Formula  Case  Functional  Remark  E$_{seg}$ at the most favorable segregation site, relative to a substitutional site in bulk Mo (negative if bound) [eV]
P solute at the Σ9(114)[1$\bar{1}$0] STGB in bcc Mo  0.84 nm² per solute atom  RPBE  the same calculation in r2SCAN missed its lab check  -1.92